{"formula": "reaction [Ge(H2O)4]²⁺ + C2H3O2⁻ ⇌ [Ge(C2H4O2)(OH)(H2O)]⁺ + 2 H2O in aqueous solution", "case": "ligand, in any protonation state: acetate", "xc": "PBE0-D3(BJ)/SMD//B3LYP-D4 with no outer waters", "remark": "the same calculation in ωB97M-V/SMD missed its lab check; the method's mean absolute error on like measurements is 10.0 log units", "log10 of the binding constant at 25 °C": 17.9}
{"formula": "reaction [Cd(C2H7NO)(H2O)4]²⁺ + C2H7NO ⇌ [Cd(C2H7NO)2(H2O)2]²⁺ + 2 H2O in aqueous solution", "case": "ligand, in any protonation state: ethanolamine", "xc": "r²SCAN-D4/SMD//B3LYP-D4 with no outer waters", "remark": "the same calculation in ωB97M-V/SMD missed its lab check; the method's mean absolute error on like measurements is 10.1 log units", "log10 of the binding constant at 25 °C": 5.4}
{"formula": "aqueous equilibrium [Co(C2H4NO2)2(H2O)2] + C2H4NO2⁻ ⇌ [Co(C2H4NO2)3]⁻ + 2 H2O", "case": "ligand, in any protonation state: glycinate", "xc": "ωB97M-V/SMD//B3LYP-D4 with 12 explicit outer waters", "remark": "this method missed its lab check; the method's mean absolute error on like measurements is 2.5 log units", "log10 of the binding constant at 25 °C": 3.7, "standard Gibbs energy of reaction at 25 °C [kJ/mol]": -21.0}
{"formula": "reaction [Cu(H2O)6]²⁺ + C6H15NO3 ⇌ [Cu(C6H15NO3)(H2O)]²⁺ + 5 H2O in aqueous solution", "case": "ligand, in any protonation state: triethanolamine", "xc": "LC-ωPBE-D3(BJ)/SMD//B3LYP-D4 with no outer waters", "remark": "the same calculation in ωB97M-V/SMD missed its lab check; the method's mean absolute error on like measurements is 10.4 log units; a structure keeps a stray imaginary mode", "log10 of the binding constant at 25 °C": 18.8}